Computed values

[HISS] Hf on In's site with added H near the interface of amorphous Al2O3 on amorphous In3GaZn2O8, 2.4 Å into the amorphous In3GaZn2O8 from interface 1 (remark: one site in one model; shallow levels aren't counted): stable charge across the gap of amorphous In3GaZn2O8 = 2 e
[HSE06] an O vacancy with added H near the interface of amorphous HfO2 on amorphous In3GaZn2O8, 0.1 Å into the amorphous HfO2 from interface 1 (remark: one site in one model; shallow levels aren't counted; the passivant doesn't stay bonded at the defect; includes a wider rearrangement of the stack): stable charge across the gap of amorphous In3GaZn2O8 = 3 e